DFT results

low-cristobalite SiO2(101) (single-silanol coverage: 4.9 nm⁻²), band of the antisymmetric C-H stretch of CH2 bonded to C and Zn (one mode per cell) at the reacting site after the step O-SiMe3* + ZnEt2 → O-ZnEt* + SiMe3Et (earlier: SiMe3(NMe2) binds at O-H and loses NMe2 as HNMe2), A_cell = 1.6 nm²
functional: rev-vdW-DF2
remark: not checked against measurements; the product may have lower forms
infrared intensity I⊥ (per cell, field perpendicular to the surface plane): 1.2 km/mol